Computed values

Mg2Ti3Pd17Au6 intermetallic [R-3m, no. 166] by r²SCAN -> net spin moment 0.00 μB per atom
ordered Mg4.5Zn1.5As2Te3 [P3m1, no. 156], (11-20) face by r2SCAN+rVV10 -> valence band maximum below the vacuum level 5.17 eV
RbGa4Ge [Pmn21] by r2SCAN+rVV10 -> shear modulus of elasticity 13 GPa, Young modulus 33 GPa
La5NiBi3 intermetallic [P-62m, no. 189], (0001) face by r²SCAN -> surface energy γ 0.75 J/m2
MoSb12As11Te35I [Pm] by r2SCAN+rVV10 -> calculated band-gap energy 0.00 eV
Nb4CN2 [I4/mmm, no. 139] by PBEsol -> ΔH_f -0.98 eV/atom
YCu3O4 (yttrium copper oxide) [Pm-3n, no. 223], O_i center by r²SCAN -> interstitial oxygen binding energy -0.82 eV, excess volume of the cell with one added O atom over the pristine cell 7.7 Å³, change in total magnetization of the cell upon insertion of one O atom 0.49 μ_B, abs(ΔV) for one added O atom 7.7 Å³
RuPt intermetallic [R-3m, no. 166] by r²SCAN -> volume 14.4 Å^3/atom
AgCu2TaSe4 [P-42m], interstitial H by the study of a defect in HSE06 (with r2SCAN's lattice and size correction) -> HSE06 donor ionization energy 1.29 eV, E_A − E_VBM of the defect (HSE06) 1.11 eV, HSE06 depth of the defect's deepest level from the nearer band edge 1.11 eV, E_f(H_i⁺, E_F = E_VBM) from HSE06 referenced to H2(g) 1.34 eV
Nb4S (niobium sulfide) [P4/nmm, no. 129] by r2SCAN+D4 -> volume 17.5 Å^3/atom
ScInHfO5 (scandium indium hafnium oxide) [Pnma, no. 62], (013) face by r²SCAN -> surface energy γ 0.80 J/m2
GeS [I4/m, no. 87] by HSE06 -> calculated band-gap energy 0.84 eV [lab value: GeS (orthorhombic, Pnma): band gap 1.65 eV (direct)]
Gd15TiSi8O40 [P1, no. 1] by HSE06 -> calculated band-gap energy 3.24 eV
Ba9Pd6O2 [R3] by r²SCAN -> ΔH_f -1.03 eV/atom
Mg2FeIr2 [I4/mmm], (001) surface by r²SCAN -> surface energy γ 0.56 J/m2
Cs2CaSnBr6 (cesium calcium tin bromide) [P2_1/c, no. 14] by r2SCAN+rVV10 -> ΔH_f -1.80 eV/atom